ordered In0.4Ga0.4Al0.2P [R3m, No. 160] was studied in PBEsol (remark: doubtful), where its ε(0) equals 13.1.
A 2D sheet of matlockite-type CaHBr (1 layer) was studied in PBEsol+D3(BJ), where its electron affinity χ equals 2.86 eV.
Cd incorporated on the Tl sublattice (Cd_{Tl}) in TlMo3Te3 [P6_3/m, No. 176] (1 in 4) was studied in TPSS (remark: doubtful: it includes the strain energy of another functional's geometry), where its substitutional energy equals 0.75 eV.
Within PBE, a neutral Al vacancy (V_{Al}) (site 2 of 3) in Al2O3 [R-3, No. 148] (40-atom cell, O-rich) (remark: doubtful: it includes the strain energy of another functional's geometry) is found to have a formation energy E_f of 5.09 eV.
A neutral Ag vacancy (V_{Ag}) in chalcopyrite InAgS2 (32-atom cell) was studied in r2SCAN, where its mean outward relaxation of the nearest neighbours around the defect equals -0.124 Å and its largest displacement magnitude among host-lattice atoms equals 0.130 Å.
Within SevenNet-0 (machine-learned potential), a neutral Sr vacancy in SrCaF4 [P4/mmm] (48-atom cell, from the pure elements) is found to have a formation energy E_f of 12.12 eV.
The (010) face of ordered Ga0.5Al0.5As0.5P0.5 [Cm, No. 8] (11.8 Å film) was studied in PBE, where its E_vac − E_VBM equals 5.29 eV.
The (001) face of Au2Ti [I4/mmm, No. 139] (12.7 Å film) was studied in r2SCAN, where its magnetic moment equals 0.31 μ_B/atom.
A 2D sheet of ordered AlS0.5Se0.5 was studied in PBEsol, where its E_vac − E_VBM equals 6.06 eV.
In the lab, CdF2 (fluorite, Fm-3m) shows an electron affinity of 4 eV (single crystal, photoemission yield). Within optB86b-vdW, the (110) face of cubic CdF2 (9.4 Å film) is found to have an electron affinity χ of 4.37 eV.
Within r2SCAN, the (010) surface of ZrRuSi2 [Pmc21] (7.1 Å film) is found to have a vacuum work function of 2.93 eV.
Within PBE, ordered Al0.5In0.5P0.25As0.75 [Pmm2, No. 25] is found to have a calculated density of 4.378 g/cm3, a mean NN distance of 2.499 Å, a cell parameter a of 4.157 Å, a b of 8.347 Å, a cell length c of 5.895 Å and an average nearest-neighbor distance around In (CN = 4) of 2.629 Å.
Within MACE-MPA-0+D3(BJ) (machine-learned potential), Ga3Te2Se [Cm, No. 8] (remark: without LO-TO splitting) is found to have a highest-frequency Γ mode without LO–TO splitting of 253 cm⁻¹.
Within SevenNet-l3i5 (machine-learned potential), MgSrC2O6 [Pmc2_1, No. 26] is found to have a V/N of 11.7 Å³/atom.
Ni12PtPd2 [C2/m, No. 12] was studied in PBE, where its calculated density equals 10.24 g/cm3, its mean NN distance equals 2.493 Å, its cell parameter a equals 4.492 Å, its b equals 7.786 Å, its cell length c equals 10.42 Å and its cell angle beta (conventional cell) equals 98.24 °.
Within RPBE, a thin (0001)-oriented layer of Zn (about 7 Å thick, with Al for the outermost Zn) is found to have a DOS within ~0.2 eV of E_F of 0.514 states/eV per atom.
Within MACE-MPA-0 (machine-learned potential), ordered In0.2Ga0.4Al0.4As [Cm, No. 8] is found to have a V/N of 24.6 Å³/atom.
Within PBE, the (11-20) face of W2CSi [P-6m2, No. 187] (5.9 Å film) (remark: doubtful: it includes the strain energy of another functional's geometry) is found to have a specific surface energy of 2.58 J/m^2.
PbGeC2 [P3m1, No. 156] was studied in PBE, where its c44 equals 70.31 GPa.
Within r2SCAN+rVV10, a 2D sheet of Ta2Se5 [Pmmn, No. 59] (1 layer) is found to have an E_vac − E_VBM of 6.42 eV.
Experiment gives BP (F-43m) a formation enthalpy of -115.5 kJ/mol (cubic, 298 K). Within PBE, zinc-blende BP [F-43m, No. 216] is found to have a formation enthalpy of -0.43 eV/atom.
Within PBEsol, the (010) face of Al5NiCo [Cm, No. 8] (4.2 Å film) is found to have a DOS within ~0.2 eV of E_F of 0.735 states/eV per atom.
Within RPBE, a neutral Li vacancy (V_{Li}) in PdPt6Li [P4/mmm, No. 123] (32-atom cell, from the pure elements) (remark: doubtful: it includes the strain energy of another functional's geometry) is found to have a formation energy E_f of 2.42 eV.
Ga2AlPAs2 [Cm] was studied in SevenNet-l3i5 (machine-learned potential), where its Debye temperature from elastic wave velocities equals 327.1 K.